Computed values

A Zn atom (neighbours O at 1.89, 1.90, 1.91 and 2.26 Å; nearest metal Zn at 2.89 Å; 2.17 Å from the defect) at interstitial H (charge +1; as a hydroxyl; nearest metals Zn at 2.2 Å, Zn at 2.4 Å, Zn at 2.4 Å, Zn at 2.7 Å and In at 2.7 Å) in amorphous In-Zn oxide (In:Zn = 1:5) was studied in HSE06 on r2SCAN geometries (remark: such values missed their lab check; a learned potential made the glass; includes a lasting rearrangement of the glass), where its quadrupole coupling C_Q of ⁶⁷Zn equals 38.4 MHz and its field-gradient asymmetry η equals 0.45. A Zn atom (bonded to 4 O; 3.19 Å from the defect) at an O vacancy holding two H (charge +2; as one H on metal and a hydroxyl; the missing O was bonded to 1 Ga and 3 Zn; nearest metals Ga at 1.6 Å, Zn at 2.1 Å, Zn at 2.1 Å, Zn at 2.6 Å and In at 3.4 Å) in In-Ga-Zn oxide (amorphous, 1:3:6 metal atomic ratio) was studied in LAK on r2SCAN geometries (remark: such values missed their lab check; a learned potential made the glass), where its quadrupole coupling C_Q of ⁶⁷Zn equals 31.0 MHz. Within DFT (r2SCAN), a Zn atom (bonded to 4 O; 2.25 Å from the defect) at an O vacancy (charge +2; the missing O was bonded to 2 In and 2 Zn; nearest metals Zn at 2.0 Å, In at 2.2 Å, Zn at 2.3 Å, In at 2.4 Å and In at 3.6 Å) in amorphous In-Zn oxide (In:Zn = 2:1) (remark: such values missed their lab check; a learned potential made the glass; includes a lasting rearrangement of the glass) is found to have a quadrupole coupling C_Q of ⁶⁷Zn of -19.3 MHz and a field-gradient asymmetry η of 0.88. A Zn atom (bonded to 4 O at 1.92 to 2.15 Å) in amorphous Ga-Zn oxide (Ga:Zn = 1:1) (defect-free, quenched sample 3) was studied in DFT (r2SCAN) (remark: such values missed their lab check; a learned potential made the glass), where its quadrupole coupling C_Q of ⁶⁷Zn equals -23.6 MHz and its field-gradient asymmetry η equals 0.89. Within LAK on r2SCAN geometries, a Zn atom (bonded to 4 O; 3.26 Å from the defect) at an O vacancy (charge +2; the missing O was bonded to 3 Ga; nearest metals Ga at 2.7 Å, Ga at 2.7 Å, Ga at 3.3 Å, Zn at 3.3 Å and Ga at 3.3 Å) in amorphous Ga-Zn mixed oxide with a molar Ga-to-Zn ratio of 2:1 (remark: such values missed their lab check; a learned potential made the glass) is found to have a quadrupole coupling C_Q of ⁶⁷Zn of 40.3 MHz. A Zn atom (bonded to 4 O; 3.88 Å from the defect) at an O vacancy (charge 0; the missing O was bonded to 1 Ga and 2 Zn; nearest metals Zn at 1.6 Å, Zn at 1.6 Å, Ga at 2.4 Å, Zn at 2.7 Å and Zn at 2.8 Å) in amorphous Ga-Zn mixed oxide with a molar Ga-to-Zn ratio of 1:5 was studied in DFT (r2SCAN) (remark: such values missed their lab check; a learned potential made the glass), where its quadrupole coupling C_Q of ⁶⁷Zn equals -12.9 MHz and its field-gradient asymmetry η equals 0.66. Within HSE06 on r2SCAN geometries, a Zn atom (bonded to 5 O at 1.97 to 2.16 Å) in In-Ga-Zn oxide (amorphous, 3:2:1 metal atomic ratio) (pristine structure from quench run 6) (remark: such values missed their lab check; a learned potential made the glass; the sign means little, as η is near 1) is found to have a quadrupole coupling C_Q of ⁶⁷Zn of -18.2 MHz. Within LAK on r2SCAN geometries, a Zn atom (bonded to 4 O; 3.99 Å from the defect) (the lower in coupling of 2 such) at an O vacancy with one H 3.0 Å away (charge -1; as H on metal; the missing O was bonded to 1 In and 3 Zn; the metals nearest to the vacant site are Zn at 1.4 Å, Zn at 1.5 Å, In at 2.1 Å, Zn at 2.5 Å and Zn at 3.2 Å) in amorphous In-Zn mixed oxide with a molar In-to-Zn ratio of 1:3 (remark: such values missed their lab check; a learned potential made the glass; it may ionize in a larger cell; metals trap two of the electrons, and in HSE06 such forms are almost never as stable as charge +1) is found to have a quadrupole coupling C_Q of ⁶⁷Zn of -13.1 MHz. Within LAK on r2SCAN geometries, a Zn atom (bonded to 5 O; 3.48 Å from the defect) at an O vacancy (charge 0; the missing O was bonded to 1 In, 1 Ga and 1 Zn; nearest metals Ga at 1.7 Å, Zn at 1.9 Å, In at 2.4 Å, Zn at 3.0 Å and Zn at 3.5 Å) in amorphous In-Ga-Zn oxide (In:Ga:Zn = 4:2:3) (remark: such values missed their lab check; a learned potential made the glass; the sign means little, as η is near 1) is found to have a quadrupole coupling C_Q of ⁶⁷Zn of -7.2 MHz. A Zn atom (bonded to 4 O at 1.94 to 2.01 Å) in In-Ga-Zn oxide (amorphous, 1:4:1 metal atomic ratio) (pristine structure from quench run 8) was studied in DFT (r2SCAN) (remark: such values missed their lab check; a learned potential made the glass), where its quadrupole coupling C_Q of ⁶⁷Zn equals 14.6 MHz and its field-gradient asymmetry η equals 0.15. A Zn atom (bonded to 4 O; 1.98 Å from the defect) at an O vacancy (charge +2; the missing O was bonded to 1 In, 1 Ga and 1 Zn; nearest metals Ga at 1.9 Å, Zn at 2.0 Å, In at 2.6 Å, Ga at 3.3 Å and Ga at 3.3 Å) in In-Ga-Zn oxide (amorphous, 2:1:2 metal atomic ratio) was studied in DFT (r2SCAN) (remark: such values missed their lab check; a learned potential made the glass; includes a lasting rearrangement of the glass), where its quadrupole coupling C_Q of ⁶⁷Zn equals -13.5 MHz and its field-gradient asymmetry η equals 0.31. A Zn atom (bonded to 4 O; 3.97 Å from the defect) at an O vacancy (charge +2; the missing O was bonded to 1 Ga and 3 Zn; nearest metals Zn at 2.2 Å, Ga at 2.2 Å, Zn at 2.2 Å, Zn at 2.6 Å and Ga at 3.2 Å) in In-Ga-Zn oxide (amorphous, 2:1:3 metal atomic ratio) was studied in HSE06 on r2SCAN geometries (remark: such values missed their lab check; a learned potential made the glass; includes a lasting rearrangement of the glass), where its quadrupole coupling C_Q of ⁶⁷Zn equals 23.7 MHz. Within HSE06 on r2SCAN geometries, a Zn atom (bonded to 5 O; 3.23 Å from the defect) at interstitial H (charge -1; as a hydroxyl; nearest metals Zn at 2.3 Å, Zn at 2.4 Å, Ga at 2.5 Å, Ga at 2.6 Å and Zn at 2.7 Å) in amorphous In-Ga-Zn oxide (In:Ga:Zn = 2:3:1) (remark: such values missed their lab check; a learned potential made the glass; metals trap two of the electrons, and in HSE06 such forms are almost never as stable as charge +1) is found to have a quadrupole coupling C_Q of ⁶⁷Zn of -20.4 MHz. Within DFT (r2SCAN), a Zn atom (bonded to 4 O; 3.28 Å from the defect) at interstitial H (charge -1; as H on metal; nearest metals Ga at 1.6 Å, Ga at 2.7 Å, Zn at 2.7 Å, Zn at 3.0 Å and Zn at 3.3 Å) in In-Ga-Zn oxide (amorphous, 1:2:1 metal atomic ratio) (remark: such values missed their lab check; a learned potential made the glass; usually not the lowest form at this charge) is found to have a quadrupole coupling C_Q of ⁶⁷Zn of 41.1 MHz and a field-gradient asymmetry η of 0.25. Within LAK on r2SCAN geometries, a Zn atom (neighbours O at 1.93, 2.00 and 2.01 Å; H at 1.59 Å; nearest metal Zn at 2.74 Å; 1.59 Å from the defect) at an O vacancy holding one H (charge -1; as H on metal; the missing O was bonded to 1 Ga and 3 Zn; nearest metals Ga at 1.7 Å, Zn at 1.9 Å, Zn at 2.1 Å, Zn at 2.3 Å and Ga at 3.5 Å) in amorphous Ga-Zn oxide (Ga:Zn = 1:2) (remark: such values missed their lab check; a learned potential made the glass; metals trap two of the electrons, and in HSE06 such forms are almost never as stable as charge +1) is found to have a quadrupole coupling C_Q of ⁶⁷Zn of -12.0 MHz and a field-gradient asymmetry η of 0.43. A Zn atom (bonded to 4 O; 2.55 Å from the defect) at interstitial H (charge -1; as a hydroxyl; nearest metals Zn at 2.3 Å, In at 2.4 Å, Zn at 2.5 Å, Zn at 2.6 Å and In at 3.1 Å) in amorphous In-Zn oxide (In:Zn = 1:2) was studied in HSE06 on r2SCAN geometries (remark: such values missed their lab check; a learned potential made the glass; it may ionize in a larger cell; metals trap two of the electrons, and in HSE06 such forms are almost never as stable as charge +1; includes a lasting rearrangement of the glass), where its quadrupole coupling C_Q of ⁶⁷Zn equals 24.7 MHz. A Zn atom (bonded to 4 O; 3.60 Å from the defect) at interstitial H (charge -1; as H on metal; nearest metals Zn at 1.7 Å, In at 2.0 Å, Zn at 2.8 Å, In at 3.3 Å and Zn at 3.4 Å) in In-Ga-Zn oxide (amorphous, 1:1:4 metal atomic ratio) was studied in LAK on r2SCAN geometries (remark: such values missed their lab check; a learned potential made the glass; usually not the lowest form at this charge), where its quadrupole coupling C_Q of ⁶⁷Zn equals 30.9 MHz. A Zn atom (bonded to 5 O; 3.34 Å from the defect) at an O vacancy holding one H (charge +1; as H on metal; the missing O was bonded to 2 Ga and 1 Zn; nearest metals Ga at 1.8 Å, Ga at 1.9 Å, Zn at 2.2 Å, Ga at 2.9 Å and Zn at 3.4 Å) in In-Ga-Zn oxide (amorphous, 1:3:2 metal atomic ratio) was studied in DFT (r2SCAN) (remark: such values missed their lab check; a learned potential made the glass), where its quadrupole coupling C_Q of ⁶⁷Zn equals -15.6 MHz and its field-gradient asymmetry η equals 0.74. A Zn atom (bonded to 5 O at 2.01 to 2.44 Å) in In-Ga-Zn oxide (amorphous, 10:1:1 metal atomic ratio) (pristine structure from quench run 6) was studied in DFT (r2SCAN) (remark: such values missed their lab check; a learned potential made the glass), where its quadrupole coupling C_Q of ⁶⁷Zn equals -16.2 MHz and its field-gradient asymmetry η equals 0.89. Within DFT (r2SCAN), a Zn atom (bonded to 4 O at 1.93 to 2.08 Å) in In-Ga-Zn oxide (amorphous, 3:1:1 metal atomic ratio) (pristine structure from quench run 7) (remark: such values missed their lab check; a learned potential made the glass; the sign means little, as η is near 1) is found to have a quadrupole coupling C_Q of ⁶⁷Zn of 13.4 MHz and a field-gradient asymmetry η of 1. A Zn atom (bonded to 3 O and 1 H; to 4 O without the defect; 1.66 Å from the defect) at an O vacancy with one H 3.5 Å away (charge -1; as H on metal; the missing O was bonded to 1 In and 3 Zn; the metals nearest to the vacant site are In at 1.6 Å, In at 1.8 Å, Zn at 2.0 Å, Zn at 3.6 Å and In at 3.9 Å) in a-InGaZnO4 cooled at a rate of 270 × 10¹² K/s was studied in DFT (r2SCAN) (remark: such values missed their lab check; a learned potential made the glass; metals trap two of the electrons, and in HSE06 such forms are almost never as stable as charge +1; includes a lasting rearrangement of the glass), where its quadrupole coupling C_Q of ⁶⁷Zn equals 20.7 MHz and its field-gradient asymmetry η equals 0.51. Within DFT (r2SCAN), a Zn atom (bonded to 4 O; 3.78 Å from the defect) at an O vacancy (charge 0; the missing O was bonded to 1 In and 3 Zn; nearest metals In at 1.9 Å, Zn at 2.0 Å, Zn at 2.3 Å, Zn at 2.4 Å and In at 2.9 Å) in amorphous In-Zn mixed oxide with a molar In-to-Zn ratio of 1:1 (remark: such values missed their lab check; a learned potential made the glass; it may ionize in a larger cell) is found to have a quadrupole coupling C_Q of ⁶⁷Zn of -31.1 MHz and a field-gradient asymmetry η of 0.27. A Zn atom (bonded to 4 O; 3.10 Å from the defect) at an O vacancy with two H 2.7 and 4.2 Å away (charge +2; as one H on metal and a hydroxyl; the missing O was bonded to 3 Ga; the metals nearest to the vacant site are Ga at 2.0 Å, Ga at 2.1 Å, Ga at 2.4 Å, Ga at 2.8 Å and Ga at 3.4 Å) in amorphous Ga-Zn mixed oxide with a molar Ga-to-Zn ratio of 5:1 was studied in DFT (r2SCAN) (remark: such values missed their lab check; a learned potential made the glass), where its quadrupole coupling C_Q of ⁶⁷Zn equals -12.2 MHz and its field-gradient asymmetry η equals 0.50. Within HSE06 on r2SCAN geometries, a Zn atom (bonded to 4 O; 3.99 Å from the defect) at interstitial H (charge -1; as H on metal; nearest metals Zn at 1.6 Å, Zn at 1.9 Å, In at 2.0 Å, Zn at 2.2 Å and In at 3.4 Å) in amorphous In-Ga-Zn oxide (In:Ga:Zn = 5:1:6) (remark: such values missed their lab check; a learned potential made the glass; usually not the lowest form at this charge) is found to have a quadrupole coupling C_Q of ⁶⁷Zn of -21.5 MHz.